{"compound": "H-covered AlN(000-1)", "system": "reaction Mg(C5H5)2(g) + H* → MgC5H5* + C5H6(g) (exchange with a surface group; the molecule's C atom bonds to the surface group's H atom, and the rest of the molecule stays on the surface) at a surface N atom, H on three top atoms in four, 1.00 nm² cell", "method": "r2SCAN+rVV10", "remark": "not checked against measurements; crowded by its periodic images; includes a rearrangement after desorption", "max(E_j − E_i) over all states i and later states j of the reaction path, including the desorbed state [eV]": 1.46}